DFT-PBEsol run on Rb2ZrBr3Cl3 (Fmm2) (remark: doubtful: the cell and its end members may not have kept one structure) finished: ΔE_mix vs. Fm-3m Rb2ZrBr6 and Fm-3m Rb2ZrCl6 = 2.743 meV atom⁻¹
DFT (r2SCAN) run on ordered Cs0.5Rb1.5GeCl3Br (Amm2) finished: mean atomic volume = 33 A^3/atom
hybrid DFT (HSE06) run on PdZrAs (P6_3/mmc), Y at the Zr position (site 1 of 2), 1 out of 16 (remark: doubtful: it includes the strain energy of another functional's geometry) finished: substitution energy E_sub = -1.2 eV
DFT (r2SCAN) run on NiTiBaAs2, slab model of the (100) surface, ca. 12 Å thick, outermost titanium exchanged for tantalum finished: net magnetization = 0.1 μB/atom
DFT-PBEsol run on PtIr3Zr2Si4 (P-4m2), neutral Ir on the Zr site, 40-atom supercell finished: DOS within ~0.4 eV of EF = 0.423 states/eV per atom
DFT (r2SCAN) run on ordered FeCoSi0.25Ge0.75 (Pm) finished: mean bond length at the Si site for 10-fold coordination = 2.492 angstrom, mean bond length at the Ge site for 10-fold coordination = 2.514 angstrom
hybrid DFT (HSE06) run on stephanite (Ag5SbS4), P at the Sb position, 1 out of 4 finished: cell parameter a = 7.713 angstrom, cell length b = 12.42 angstrom, c = 9.080 angstrom, average distance from the dopant site to its 3 nearest neighbors = 2.141 angstrom, volume change per atom = -0.835 %
DFT (r2SCAN) run on CoAu3Cu2Sn6 (C2/m), (100) surface, 13.0 Å film finished: DOS within ~0.2 eV of EF = 0.479 states/eV per atom
DD-r2SCANH run on akimotoite (MgSiO3) (R-3), Au substituting for Si, 12.5% Au (remark: doubtful) finished: theoretical maximum bandgap in the neighbourhood of the Fermi energy = 4.146 eV; vs experiment: undoped MgSiO3 (enstatite, Pbca): band gap 8.8 eV (300 K, normal-incidence specular reflectance)
DFT-PBEsol run on AuAsTe (Pnma) (remark: without LO-TO splitting) finished: maximum zone-center phonon frequency (no LO-TO splitting) = 215 cm^-1
DFT-PBEsol run on Mn4VHf (F-43m), Zr at the Hf position, 1 out of 4 finished: cell parameter a = 6.704 angstrom, average distance from the dopant site to its 16 nearest neighbors = 2.819 angstrom, volume change per atom = 0.264 %
DFT-PBEsol run on Cu7Ag3 (Pmmm), (110) face, 6.1 Å thin film (remark: doubtful) finished: DOS within ~0.2 eV of EF = 0.452 states/eV per atom
DFT-PBEsol run on SnMgP (P4/nmm) finished: lowest zone-centre optic mode frequency (negative when imaginary) = 40.62 cm^-1
SevenNet-0 (machine-learned potential) run on Co6LiGe6 (P-31m), Sb at the Ge position (site 3 of 3), 1 out of 18 finished: substitution energy E_sub = 0.1 eV
optPBE-vdW run on HfSc2Ca3As6 (C2/m) (remark: doubtful: it includes the strain energy of another functional's geometry) finished: formation energy = -1.2 eV/atom
r2SCAN+D3(BJ) run on HfS2 (R-3m), sheet, 2 layers finished: electron effective mass m* = 0.44 m0